- conversion of surface-bound H2O to surface-bound OH and one H adatom on Ru(10-15) with acac preadsorbed at an areal density of 1.8 nm⁻², 1.69 nm² cell, acac: acetylacetonate: RPBE//rev-vdW-DF2 (remark: the barrier may be far too high, as the path may not begin at the reactant's lowest pose; the clean surface's cell may differ in width) transition-state destabilisation relative to the clean surface, both energies referenced to the gas (positive = less stable) 0.25 eV
- formation of 2 H* from surface-bound H2 on the (110) facet of Mo with C6H6 already adsorbed at an areal density of 1.1 nm⁻², in-plane cell area 1.75 nm²: r²SCAN+rVV10//rev-vdW-DF2 (remark: the same calculation in rev-vdW-DF2 missed its lab check on clean surfaces' barriers; the clean surface's cell may differ in width) transition-state destabilisation relative to the clean surface, both energies referenced to the gas (positive = less stable) 0.04 eV
- the reaction SiH2Cl2* → SiHCl2* + H* on Si-terminated CoSi2(111) precovered with 5.4 SiCl per nm², 1.12 nm² cell: RPBE//rev-vdW-DF2 (remark: the clean surface's value is doubtful) transition-state destabilisation relative to the clean surface, both energies referenced to the gas (positive = less stable) 0.79 eV
- the reaction HCOOH* → COOH* + H* on Rh(111) precovered with 6.0 CO per nm², 1.01 nm² cell: rev-vdW-DF2 (remark: this method missed its lab check on clean surfaces' barriers; the clean surface's value is doubtful) transition-state destabilisation relative to the clean surface, both energies referenced to the gas (positive = less stable) -0.16 eV
- the reaction H2* + Cl* → HCl* + H* on Ir(111) precovered with 5.8 I per nm², 1.03 nm² cell: optB88-vdW//rev-vdW-DF2 (remark: the same calculation in rev-vdW-DF2 missed its lab check on clean surfaces' barriers; it binds differently on the clean surface; the clean surface's value is doubtful) transition-state destabilisation relative to the clean surface, both energies referenced to the gas (positive = less stable) 0.41 eV
- reaction H2* → 2 H* on Si-terminated tetragonal MoSi2(112) precovered with 3.2 CH per nm², in-plane cell area 1.24 nm²: rev-vdW-DF2 (remark: this method missed its lab check on clean surfaces' barriers; the surface itself rearranges; it binds differently on the clean surface) transition-state destabilisation relative to the clean surface, both energies referenced to the gas (positive = less stable) -0.14 eV
- reaction Cu(acac)2* → Cu(acac)* + acac* on Al-terminated θ-CuAl2(001) precovered with 2.7 CH3CH(CH2)CH3 per nm², 1.83 nm² cell, acac: acetylacetonate: r²SCAN+rVV10//rev-vdW-DF2 (remark: the same calculation in rev-vdW-DF2 missed its lab check on clean surfaces' barriers; the surface itself rearranges; the layer rearranges into a higher form than its reference, and a lower one may exist; the search may have missed a lower arrangement of the layer; the clean surface's value is doubtful) transition-state destabilisation relative to the clean surface, both energies referenced to the gas (positive = less stable) 0.04 eV
- reaction AlH3(N(CH3)3)* → AlH3* + N(CH3)3* on Al/Ni-terminated NiAl(110) precovered with 2.4 acac per nm², 1.64 nm² cell, acac: acetylacetonate: optB88-vdW//rev-vdW-DF2 (remark: the same calculation in rev-vdW-DF2 missed its lab check on clean surfaces' barriers; the clean surface's cell may differ in width; the clean surface's value is doubtful) transition-state destabilisation relative to the clean surface, both energies referenced to the gas (positive = less stable) -0.28 eV